First-principles data

Within r2SCAN+rVV10, tribarium silicate (Ba3SiO5) [I4/mcm] is found to have an electron effective mass m* of 1.76 m₀.
orthorhombic bismuth niobate was studied in r2SCAN+rVV10, where its electron effective mass m* equals 1.28 m₀.
orthorhombic calcium tin oxide was studied in HSE06 with spin-orbit coupling where it matters, over all directions, where its electron effective mass m* equals 0.40 m₀.
AsOYZn [P4/nmm] was studied in r2SCAN, without spin-orbit coupling, over all directions, where its electron effective mass m* equals 0.57 m₀.
cubic pyrochlore calcium pyrotantalate was studied in HSE06 with spin-orbit coupling where it matters, over all directions, where its electron effective mass m* equals 0.91 m₀.
Within HSE06 with spin-orbit coupling where it matters, over all directions, Bi2La4O9 [P1] (carriers: electrons) is found to have an electron effective mass m* of 1.58 m₀.
O4Sc2Zn [Fd-3m] was studied in HSE06 with spin-orbit coupling where it matters, over all directions, where its electron effective mass m* equals 0.46 m₀.
AlSnO(BO3) [Pnma] was studied in HSE06 with spin-orbit coupling where it matters, over all directions, where its electron effective mass m* equals 1.31 m₀.
wurtzite-derived MoN4Zn3 was studied in HSE06 with spin-orbit coupling where it matters, over all directions, where its electron effective mass m* equals 2.03 m₀.
Ba3Hf2O7 [I4/mmm] was studied in r2SCAN+rVV10, where its electron effective mass m* equals 0.93 m₀.
AlBS4Zn [I-4] was studied in r2SCAN, without spin-orbit coupling, over all directions, where its electron effective mass m* equals 0.52 m₀.
Within r²SCAN, GaNbO3 [C2/m] is found to have an electron effective mass m* of 1.52 m₀.
Within r2SCAN+rVV10, orthorhombic stannous tungstate is found to have an electron effective mass m* of 1.77 m₀.
Within r2SCAN+rVV10, spinel cadmium indate [Fd-3m] is found to have an electron effective mass m* of 0.21 m₀.
Within HSE06 with spin-orbit coupling where it matters, over all directions, Ti3SnO8 [P2] is found to have an electron effective mass m* of 1.43 m₀.
lanthanum lutetium oxide (LaLuO3) [Pnma] was studied in r2SCAN+rVV10, where its electron effective mass m* equals 2.79 m₀.